Computed values

Compound, Case, Functional, Remark, "Defect-induced S 2p XPS binding energy shift in the initial-state approximation, averaged over the 2 atoms forming the higher-valued of 2 sets located 3.2 Å from the center of the defect [eV]", "O 1s ΔBE due to the defect (initial state, single atom, r = 3.4 Å from the defect centre) [eV]", "Defect-induced Mo 3d XPS binding energy shift in the initial-state approximation, averaged over 2 atoms located 3.9 Å from the center of the defect [eV]", "O 1s ΔBE due to the defect (initial state, single atom, r = 3.9 Å from the defect centre) [eV]", "Hf 4f ΔBE due to the defect (initial state, single atom, r = 4.0 Å from the defect centre) [eV]", "Mo 3d ΔBE due to the defect (initial state, single atom, r = 4.1 Å from the defect centre) [eV]"
a-HfO2-coated MoS2 monolayer, "S vacancy (charge 0; 1.5 Å into the monolayer MoS2 from the interface; nearest its centre are Mo at 2.3 Å, Mo at 2.4 Å and Mo at 2.5 Å) in a stack", PBEsol on HSE06+D3(BJ) geometries, atoms' shifts narrowly missed their lab check; one small model of the interface, 0.00, 0.00, 0.02, -0.01, 0.01, 0.01